First-principles data

## cubic AsS3 in P4132
r²SCAN+rVV10 results
magnetic moment: 0.00 μB per atom

## rhombohedral ZnPd(BO3)2 in R-3
r²SCAN+rVV10 results
magnetic moment: 0.00 μB per atom

## Na2Sn(SH)6 in R-3
r²SCAN+rVV10 results
magnetic moment: 0.00 μB per atom

## rhombohedral YAg4Sn3Te8 in R-3m
r²SCAN results
magnetic moment: 0.00 μB per atom